1. Ca2Fe7AsP3 (Pmn2_1): PBE magnetic moment 0.59 μB per atom
2. V3Fe3Co2 (P-4m2), +1% equibiaxial strain in (001): PBEsol magnetic moment 1.03 μB per atom
3. Co2CuAl2 (I4/mmm): PBE (remark: doubtful) magnetic moment 0.46 μB per atom
4. Fe2Co3 (I4/mmm): WC magnetic moment 1.95 μB per atom
5. CoNiAl2 (P4/mmm): LDA magnetic moment 0.06 μB per atom
6. NdMn2Si2 (I4/mmm): PBEsol+U magnetic moment 1.29 μB per atom [measured: saturation moment per atom = 1.03 μB (ThCr2Si2 type, powder, 4.2 K, at 20 kOe, Faraday method)]
7. La3Ni2CuZn12 (P-62m): PBE magnetic moment 0.00 μB per atom
8. VSe2, 2D slab, +1.5% equibiaxial in-plane strain: PBE (remark: not the ground state) magnetic moment 0.25 μB per atom